## hexagonal La₂O₃(0001) hydroxylated to 10.0 OH groups/nm², Hf atom (in C7H12HfNO; bonded to O, N and 5 C, and to 3 O of the surface) of the adsorbed product of the step O-Hf(C5H5)(NMe2)2* + H2O → O-Hf(C5H5)(NMe2)(OH)* + HNMe2 (earlier: HfCp(NMe2)3 binds at O-H and loses NMe2 as HNMe2), at a coverage of 0.83/nm²
r2SCAN ΔSCF on r2SCAN+rVV10 geometries results
remark: not checked against measurements; one of several forms of this termination; the surface is metastable, as it has a lower form; the product may have lower forms; less sure for a transition metal in a compound
initial-state part of the Hf 4f7/2 shift (relative to Hf bonded to 3 N and 5 C in gaseous HfCp(NMe2)3): 0.05 eV

## fluorinated (001)-oriented m-HfO₂ slab with 7.6 bridge-bonded F atoms per nm², surface Hf atom (bonded to 4 O and 2 F, and to C of the adsorbate; 1.1 Å below the adsorbate-free surface's top heavy atom) beside intact adsorbed SiMe3(NHSiMe3), at a coverage of 0.95/nm²
r2SCAN ΔSCF on r2SCAN+rVV10 geometries results
remark: its lab check passed, but had no case like this; one of several forms of this termination; the surface is metastable, as it has a lower form; less sure for a transition metal in a compound
initial-state part of the Hf 4f7/2 shift (relative to the substrate's own line): -0.05 eV